Simulation summary

Compound, Symmetry, System, Theory, Remark, Highest Γ-point phonon frequency [cm⁻¹]
Pd₅LiAs, "P4/mmm, #123", -, HSE06, without LO-TO splitting, 311
TaAg2Ga3, P4mm, -, SOGGA11, without LO-TO splitting, 185
Sc2HfLi, P4/mmm, -, PBEsol, without LO-TO splitting, 319
NiAs-type SnPt, "P6₃/mmc, #194", (0001) in-plane biaxial strain of +0.75%, HSE06, without LO-TO splitting, 195
Zn₂Cu₂MgSr, "P-3m1, #164", -, HISS, without LO-TO splitting, 243
Cu₂ScYO₂Te₂, "P4mm, #99", lattice fixed to that of YScCu₂O₂Se₂, PBEsol, without LO-TO splitting, 552
Al₃Ir₄W, "P4/mmm, #123", -, PBEsol, without LO-TO splitting, 433
IrCu, R-3m, -, MACE-MPA-0 (machine-learned potential), without LO-TO splitting, 217
AlPt₂MgBa, "I-4m2, #119", -, PET-MAD-S 1.6 (machine-learned potential), without LO-TO splitting, 286
Ti3PtS4Se2Te2, P1, -, rVV10, without LO-TO splitting, 357
BiInS₄, "P2/c, #13", -, PBEsol, without LO-TO splitting, 454
PdZnF4, I-4, -, PBEsol, without LO-TO splitting, 552